Simulation summary

At the HSEsol level, the rhombohedral InTeS2(11-20) surface (#166) (3.8 Å thick) (remark: doubtful) shows a calculated band gap of 0.45 eV.